Calculated properties

## cubic antiperovskite BiCa$_3$N, (210) face
r²SCAN results
surface energy: 1.05 J/m²

## trigonal TmGeO (space group P$\bar{3}$m1, no. 164), (10$\bar{1}$3) face
r²SCAN results
surface energy: 1.16 J/m²